Simulation summary

## vitreous ZrO2, reaction Zr-O + H2O → Zr-OH + H-O of one molecule with one Zr-O bond, at one 1.96 Å bond picked for a low product, with the attacked Zr bonded to 6 O, and the leaving O to 2 Zr at an angle of 146° to the bond, with the molecule beside it, before it reacts
r²SCAN+rVV10 results
remark: a learned potential made the glass; other bonds change too
Bader charge on Zr at the site of attack: 2.65 e
net atomic charge of the leaving O from Bader analysis: -1.32 e
Bader charge on the O atom of the molecule: -1.34 e
q_Bader(transferred H): 0.66 e

## vitreous Zr2Al2O7, reaction Zr-O + HF → Zr-F + H-O of one molecule with one Zr-O bond, at one 2.28 Å bond picked as typical, with the attacked Zr bonded to 8 O, and the leaving O to 2 Al and 2 Zr at angles of 99°, 102° and 135° to the bond, in the product
r²SCAN+rVV10 results
remark: a learned potential made the glass; other bonds change too; the molecule falls apart with no barrier; the attacked bond doesn't fully break
Bader charge on Zr at the site of attack: 2.68 e
net atomic charge of the leaving O from Bader analysis: -1.48 e
Bader charge on the F atom of the molecule: -0.78 e
q_Bader(transferred H): 0.64 e

## vitreous ZrSiO4, reaction Zr-O + H2O → Zr-OH + H-O of one molecule with one Zr-O bond, at one 2.09 Å bond picked for a low transition state, with the attacked Zr bonded to 5 O, and the leaving O to 3 Zr at angles of 98° and 149° to the bond, before the molecule comes
r²SCAN+rVV10 results
remark: a learned potential made the glass
Bader charge on Zr at the site of attack: 2.64 e
net atomic charge of the leaving O from Bader analysis: -1.30 e